r²SCAN+rVV10 predicts that amorphous SiB0.354C0.5N0.229 (ρ = 2.307 g/cm³) (remark: a learned potential made the glass) has a tensile modulus of 160 GPa, a bond length averaged over all bonds of 1.950 Å, a ΔEf of 0.0531 eV per atom and a hydrostatic stress (compression positive) of -5.6 GPa.
r2SCAN meta-GGA predicts that amorphous Zn22.7Mg14.2In5.7Ga4.7O52.6 (remark: a learned potential made the glass) has an εs of 11.7.
HSE06 hybrid DFT gives amorphous GaGeAsSe (atomic ratio Ga:Ge:As:Se = 9:11.5:24:55.5) (remark: a learned potential made the glass) a calculated bandgap without tail states of 2.17 eV.
r²SCAN+rVV10 predicts that amorphous SiB:H (11 at.% Si, 56 at.% B and 33 at.% H, ρ = 1.923 g/cm³) (remark: a learned potential made the glass) has a tensile modulus of 127 GPa, a mean coordination number (MCN) of 5.76, a bond length averaged over all bonds of 1.841 Å, a ΔEf of 0.101 eV per atom and a hydrostatic stress (compression positive) of 5.4 GPa.
r2SCAN meta-GGA predicts that amorphous Zr13.3Hf10Si10O66.7 (remark: a learned potential made the glass) has an εs of 14.8.
r2SCAN meta-GGA gives amorphous SiC:H (72 at.% Si, 8 at.% C and 20 at.% H, ρ = 2.200 g/cm³) (remark: a learned potential made the glass) an εs of 13.6.
r²SCAN+rVV10 gives glassy (SiO2)0.87(Y2O3)0.102(B2O3)0.028 (remark: a learned potential made the glass) a mass density of 2.814 g/cm^3, a tensile modulus of 63.6 GPa, an avg. CN of cations of 4.29, a bond length averaged over all bonds of 1.778 Å and a ΔEf of -3.07 eV per atom.
r²SCAN+rVV10 gives amorphous Zr21.9Nb9.8O68.3 (remark: a learned potential made the glass) a mass density of 5.306 g/cm^3, a tensile modulus of 116 GPa, an avg. CN of cations of 6.40, a bond length averaged over all bonds of 2.092 Å and a ΔEf of -3.39 eV per atom.
r²SCAN with HSE06's shift predicts that amorphous Ti20.3Ta9.8Ge1.6O68.3 (remark: a learned potential made the glass) has a calculated band gap energy by the Tauc method of 4.13 eV and an index of refraction (n) for 633 nm light of 2.287.
r²SCAN+rVV10 predicts that amorphous Si27.6B5.7Na2.1O64.7 (remark: a learned potential made the glass) has a mass density of 2.165 g/cm^3, a tensile modulus of 55.3 GPa, an avg. CN of cations of 3.91, a bond length averaged over all bonds of 1.657 Å and a ΔEf of -2.88 eV per atom.
r2SCAN meta-GGA predicts that amorphous GeSbTe (atomic ratio Ge:Sb:Te = 27:17:56) (remark: a learned potential made the glass) has an εs of 36.4.
r²SCAN with HSE06's shift gives amorphous Hf73Y13Al9Si5 oxynitride with 6% N (remark: a learned potential made the glass) a calculated band gap energy by the Tauc method of 4.75 eV and an index of refraction (n) for 633 nm light of 2.056.
r2SCAN meta-GGA predicts that amorphous Zr18.2Al7.1Nb5.4Si3O66.4 (remark: a learned potential made the glass) has an εs of 19.6.
r²SCAN+rVV10 predicts that amorphous Ge2.3W1.6Te28.9O67.2 (remark: a learned potential made the glass) has a mass density of 5.558 g/cm^3, a tensile modulus of 42.8 GPa, an avg. CN of cations of 4.14, a bond length averaged over all bonds of 1.949 Å and a ΔEf of -1.20 eV per atom.
r2SCAN meta-GGA predicts that amorphous Si78B22 oxynitride with 43% N (remark: a learned potential made the glass) has an εs of 5.29.
r²SCAN+rVV10 predicts that amorphous In14.5Si11Zn10.6Hf3.1O60.7 (remark: a learned potential made the glass) has a mass density of 5.533 g/cm^3, a tensile modulus of 101 GPa, an avg. CN of cations of 4.88, a bond length averaged over all bonds of 1.998 Å and a ΔEf of -2.31 eV per atom.
r2SCAN meta-GGA gives CoFeB glass (atomic ratio Co:Fe:B = 49:25:26) (remark: a learned potential made the glass) a mass density of 7.847 g/cm^3, a mean coordination number (MCN) of 12.1, a bond length averaged over all bonds of 2.391 Å and a ΔEf of -0.0118 eV per atom.
r²SCAN+rVV10 gives amorphous Si15.5B10.1P8.1O66.3 (remark: a learned potential made the glass) a mass density of 2.246 g/cm^3, a tensile modulus of 48.7 GPa, an avg. CN of cations of 3.77, a bond length averaged over all bonds of 1.540 Å and a ΔEf of -2.65 eV per atom.
r²SCAN+rVV10 predicts that amorphous La49Hf26Ba25 oxynitride with 13% N (remark: a learned potential made the glass) has a mass density of 6.647 g/cm^3, a tensile modulus of 70.7 GPa, an avg. CN of cations of 6.03, a bond length averaged over all bonds of 2.451 Å and a ΔEf of -3.26 eV per atom.
r²SCAN with HSE06's shift predicts that amorphous Ta23.3Hf6.2O70.5 (remark: a learned potential made the glass) has a calculated band gap energy by the Tauc method of 4.72 eV and an index of refraction (n) for 633 nm light of 2.091.
r²SCAN with HSE06's shift predicts that amorphous Si–Mg–O–N (29.5 at.% Si, 9.8 at.% Mg, 44.3 at.% O and 16.4 at.% N) (remark: a learned potential made the glass) has a calculated band gap energy by the Tauc method of 5.66 eV and an index of refraction (n) for 633 nm light of 1.683.
r²SCAN with HSE06's shift gives amorphous Hf–Zr–O–N (25.1 at.% Hf, 9.3 at.% Zr, 59.8 at.% O and 5.9 at.% N) (remark: a learned potential made the glass) a calculated band gap energy by the Tauc method of 4.16 eV and an index of refraction (n) for 633 nm light of 2.212.
r²SCAN with HSE06's shift gives amorphous Al29.6Ta7.4O63 (remark: a learned potential made the glass) a calculated band gap energy by the Tauc method of 5.21 eV and an index of refraction (n) for 633 nm light of 1.789.
r2SCAN meta-GGA predicts that amorphous Fe65Y15Si14B6 (remark: a learned potential made the glass) has a mass density of 6.235 g/cm^3, a mean coordination number (MCN) of 11.6, a bond length averaged over all bonds of 2.683 Å and a ΔEf of -0.0566 eV per atom.